Simulation summary

[r²SCAN] Hf-Ni-Ga compound HfNiGa in P-62m, No. 189: a-axis length = 6.826 Å, unit-cell edge length c = 3.382 Å, ρ = 11.20 g/cm^3, mean nearest-neighbour (NN) spacing = 2.553 Å, shortest interatomic distance d_min = 2.454 Å
[r²SCAN] HfRh4Zn2Al in P4/mmm: a-axis length = 4.290 Å, unit-cell edge length c = 6.151 Å
[r²SCAN] Zr3AlC2 MAX phase, Mo on the Al site, on 1 of 6 sublattice sites: a-axis length = 3.322 Å, unit-cell edge length c = 19.83 Å, avg. dopant–NN distance (12 neighbors) = 3.150 Å, change in cell volume per atom = -1.308 %
[r²SCAN] Pt7Cu in Fm-3m, Hf substituting for Cu, 1 in 4: a-axis length = 7.841 Å, avg. dopant–NN distance (12 neighbors) = 2.796 Å, change in cell volume per atom = 1.389 %
[r2SCAN+rVV10] 2H-WTe2, Cr on the W site, on 1 of 8 sublattice sites: a-axis length = 3.534 Å, unit-cell edge length c = 14.16 Å, avg. dopant–NN distance (6 neighbors) = 2.649 Å, change in cell volume per atom = -0.601 %
[HSE] lanthanum yttrium tantalum oxide LaY5Ta2O14 in C2/m, No. 12, distant dopant pair: a-axis length = 18.33 Å, unit-cell parameter b = 7.466 Å, unit-cell edge length c = 10.51 Å, minimum distance between the two lanthanum atoms = 6.445 Å
[r²SCAN] La2Zn3Al6 in P31m: a-axis length = 7.786 Å, unit-cell edge length c = 4.229 Å
[r²SCAN] titanium tungsten tantalum carbide Ti2WTa2C5 in R-3m, No. 166: a-axis length = 3.105 Å, unit-cell edge length c = 37.96 Å
[r²SCAN] ruthenium aluminum boride Ru4Al3B2 in P4/mmm, No. 123: a-axis length = 8.481 Å, unit-cell edge length c = 2.929 Å
[GGA-PBEsol] lithium cobalt silicide LiCo2Si in Fm-3m, No. 225: a-axis length = 5.404 Å, ρ = 6.436 g/cm^3, mean nearest-neighbour (NN) spacing = 2.340 Å, mean separation ⟨d⟩ between lithium and its 8 closest neighbors = 2.340 Å
[HSE] Cs3PtH5 in P4/mbm: a-axis length = 8.228 Å, unit-cell edge length c = 6.266 Å
[r²SCAN] scandium titanium tin nitride Sc2Ti2Sn2N in I4/mmm, No. 139: a-axis length = 4.173 Å, unit-cell edge length c = 14.87 Å, ρ = 5.607 g/cm^3, mean nearest-neighbour (NN) spacing = 2.397 Å, shortest interatomic distance d_min = 2.087 Å
[r²SCAN] Ti-W-Ru-Co compound TiWRu3Co3 in P-4m2, No. 115: a-axis length = 3.707 Å, unit-cell edge length c = 7.383 Å
[r²SCAN] La-Ga compound LaGa3 in P6_3/mmc, No. 194: a-axis length = 6.676 Å, unit-cell edge length c = 4.480 Å
[r²SCAN] sodium ruthenium bismuth oxide NaRuBi2O6 in R3, No. 146: a-axis length = 5.676 Å, unit-cell edge length c = 14.54 Å
[r²SCAN] Ta-Al compound Ta3Al in Pm-3n, No. 223, Zr on the Ta site, on 1 of 24 sublattice sites: a-axis length = 5.193 Å, avg. dopant–NN distance (14 neighbors) = 3.063 Å, change in cell volume per atom = 0.817 %
[r²SCAN] Cu1 P1 S3 in P4_2/mnm, No. 136, Pt on the Cu site, doped with 25% platinum: a-axis length = 5.330 Å, unit-cell edge length c = 14.98 Å, avg. dopant–NN distance (4 neighbors) = 2.356 Å, change in cell volume per atom = 0.964 %
[r2SCAN+D3(BJ)] tetradymite-type Sb2SeTe2 in R-3m, No. 166, P on the Te site, on 1 of 14 sublattice sites: a-axis length = 4.159 Å, unit-cell edge length c = 30.57 Å, avg. dopant–NN distance (3 neighbors) = 2.613 Å, change in cell volume per atom = -1.841 %
[r²SCAN] titanium iridium germanide TiIrGe in P-6m2, No. 187, Ga on the Ge site, on 1 of 12 sublattice sites: a-axis length = 4.257 Å, unit-cell edge length c = 2.862 Å, avg. dopant–NN distance (3 neighbors) = 2.470 Å, change in cell volume per atom = 0.029 %
[r²SCAN] strontium manganese fluoride SrMn2F6 in C2/m, No. 12, Zn on the Mn site, on 1 of 8 sublattice sites (remark: not the ground state): a-axis length = 10.69 Å, unit-cell parameter b = 4.072 Å, unit-cell edge length c = 7.463 Å, avg. dopant–NN distance (6 neighbors) = 2.049 Å, change in cell volume per atom = -0.880 %
[r²SCAN] calcium gold aluminum germanide CaAuAl4Ge2 in R-3m, No. 166, Pb on the Al site (next to 1 Au and 3 Ge), on 1 of 16 sublattice sites: a-axis length = 4.212 Å, unit-cell edge length c = 32.32 Å, avg. dopant–NN distance (4 neighbors) = 2.775 Å, change in cell volume per atom = 2.123 %
[r²SCAN] HfB2 in P-3m1: a-axis length = 3.136 Å, unit-cell edge length c = 3.481 Å
[r²SCAN] zirconium titanium tantalum silicide ZrTiTa2Si8 in Pmm2, No. 25, Pb on the Ti site, on 1 of 4 sublattice sites: a-axis length = 3.597 Å, unit-cell parameter b = 3.613 Å, unit-cell edge length c = 14.49 Å, avg. dopant–NN distance (10 neighbors) = 2.881 Å, change in cell volume per atom = 3.804 %
[GGA-PBEsol] M-type GdTaO4, Li on the Ta site, on 1 of 4 sublattice sites: a-axis length = 6.899 Å, unit-cell parameter b = 10.98 Å, unit-cell edge length c = 5.099 Å, avg. dopant–NN distance (4 neighbors) = 2.059 Å, change in cell volume per atom = -0.522 %
[r²SCAN] Ba1 Ca2 O1 Sb2 Sr1 in I4mm, No. 107, S on the O site, on 1 of 5 sublattice sites: a-axis length = 4.903 Å, unit-cell edge length c = 17.54 Å, avg. dopant–NN distance (5 neighbors) = 2.716 Å, change in cell volume per atom = 2.998 %
[r²SCAN] B4 Fe1 O7 in Cmcm, No. 63, Ge on the B site (site 2 of 2), on 1 of 16 sublattice sites: a-axis length = 11.04 Å, unit-cell parameter b = 6.611 Å, unit-cell edge length c = 5.240 Å, avg. dopant–NN distance (4 neighbors) = 1.721 Å, change in cell volume per atom = 3.813 %
[HSE] Ge1 Hf1 O4 in I4_1/a, No. 88, As on the Ge site, doped with 25% arsenic: a-axis length = 4.886 Å, unit-cell edge length c = 10.50 Å, change in cell volume per atom = 1.237 %
[r²SCAN] Cd3ZnS4 in P3m1: a-axis length = 4.061 Å, unit-cell edge length c = 26.78 Å
[r²SCAN] Hf-Ga-Al compound Hf2GaAl3 in R-3m, No. 166: a-axis length = 5.251 Å, unit-cell edge length c = 12.73 Å
[r²SCAN] B1 Ga3 In1 P5 in R3m, No. 160: a-axis length = 3.798 Å, unit-cell edge length c = 47.04 Å
[r²SCAN] indium gallium phosphide In6GaP7 in Imm2, No. 44, Pb on the In site (site 3 of 3), on 1 of 12 sublattice sites: a-axis length = 4.148 Å, unit-cell parameter b = 29.08 Å, unit-cell edge length c = 5.885 Å, avg. dopant–NN distance (4 neighbors) = 2.713 Å, change in cell volume per atom = 1.761 %
[r²SCAN] Co4CuAl5 in P4/mmm, Sn substituting for Al (site 1 of 3), 4% Sn: a-axis length = 2.836 Å, unit-cell edge length c = 14.57 Å, avg. dopant–NN distance (8 neighbors) = 2.508 Å, change in cell volume per atom = 1.319 %